Calculated properties

## As at the symmetric Σ7 [$\bar{1}$11] tilt grain boundary on the (321) plane in bcc Mo, most stable site, one solute atom per 0.93 nm²
r2SCAN results
shortest As-Mo distance from the solute: 2.51 Å
Bader charge of the As solute: -0.92 e
Voronoi volume of the As solute: 15.3 Å³